Calculated properties

DFT-r2SCAN predicts that the (112) surface of tetragonal SrS₂ [I4/mcm] (terminated by half a layer of Sr₂S₂, with S beneath) has a vertical relaxation of surface sulfur (negative towards the centre of the slab) of 0.03 Å and a vertical relaxation of surface strontium (negative towards the centre of the slab) of -0.30 Å.
r2SCAN+rVV10 predicts that the (110) surface of rocksalt ScBi (ScBi-terminated, with ScBi beneath) has a vertical relaxation of surface scandium (negative towards the centre of the slab) of -0.24 Å and a vertical relaxation of surface bismuth (negative towards the centre of the slab) of 0.24 Å.
DFT-r2SCAN predicts that the (010) surface of CaH4As2O8 [P-1] (ending in half a plane of H over H and O) has a vertical relaxation of surface hydrogen (negative towards the centre of the slab) of -0.33 Å.
r2SCAN+U predicts that the (001) surface of post-perovskite Fe2O3 [Cmcm] (ending in half a plane of FeO over O) has a vertical relaxation of surface iron (negative towards the centre of the slab) of -0.52 Å and a vertical relaxation of surface oxygen (negative towards the centre of the slab) of -0.04 Å.